First-principles data

CuPt-type GaAs0.5Sb0.5 (-1.5% isotropic strain within the (0001) plane) was studied in DFT-r2SCAN, where its a equals 4.115 angstrom, its unit cell dimension c equals 20.62 angstrom, its calculated density equals 5.538 g/cc, its nearest-neighbor distance averaged over all atoms equals 2.494 angstrom, its minimum first-shell coordination distance d_min of As equals 2.450 angstrom and its longest As bond length in the first coordination shell equals 2.501 angstrom.